Calculated properties

HSE06 gives monoclinic ordered Ga₀.₄Al₀.₆As (Cm) a theoretical band gap of 2.10 eV.